Computed values

N_2O≡Si• dangling bond with added S, near the Si$_{4}$O$_{5}$N$_{2}$/Si(001) interface, in the amorphous Si$_{4}$O$_{5}$N$_{2}$, 1.9 Å away from interface 1 by HSE06 (remark: one site in one model; this method missed its lab check) -> isotropic HFCC (33S) of the atom with the largest spin population, charge state 0 15.0 MHz